Calculated properties

ordered K<sub>0.5</sub>Na<sub>0.5</sub>Br (R-3m) | r²SCAN+rVV10 | volume 30.1 Å³/atom
W<sub>3</sub>Be<sub>2</sub>B<sub>2</sub> (Immm) | r2SCAN | volume 10.1 Å³/atom
CsNbSe<sub>3</sub> (Cmc2<sub>1</sub>) | r²SCAN+rVV10 | volume 30.2 Å³/atom
europium ditelluride (P4/nmm) | r²SCAN+rVV10 | volume 30.9 Å³/atom
BaIn2As2 (P63/mmc) | HSE06 | volume 30.3 Å³/atom
Ca<sub>7</sub>Zn<sub>4</sub>Ga<sub>4</sub> (Immm) | r²SCAN+rVV10 | volume 24.6 Å³/atom
RbNbWO6 (Cc) | r2SCAN | volume 15.7 Å³/atom
YPt2Te6 (P-3m1) | rev-vdW-DF2 | volume 27.4 Å³/atom
tungsten dioxydifluoride (Cc) | r²SCAN+rVV10 | volume 14.3 Å³/atom
Na<sub>3</sub>CaHg<sub>2</sub> (P6/mmm) | PBEsol | volume 26.9 Å³/atom
Ba2HgP2 (P4/mbm) | r2SCAN | volume 29.9 Å³/atom
Y<sub>2</sub>PBr<sub>2</sub> (R-3m) | r²SCAN+rVV10 | volume 26.9 Å³/atom
Th<sub>2</sub>Pt<sub>3</sub>Te (P4mm) | r2SCAN | volume 25.6 Å³/atom
LaRhSiH (P4/nmm) | r2SCAN | volume 16.9 Å³/atom
CaAl<sub>2</sub>H<sub>2</sub> (P-3m1) | r2SCAN | volume 15.3 Å³/atom
Hf<sub>2</sub>NiP (P2<sub>1</sub>/m) | r2SCAN | volume 16.1 Å³/atom